Within r2SCAN+rVV10, YZn$_{10}$Al$_2$ in No. 71 is found to have a total magnetic moment per atom of 0.00 μB/atom.